DFT results

[GGA-PBE] M'-YTaO4 [P2/c]: electron effective mass m* = 1.81 m0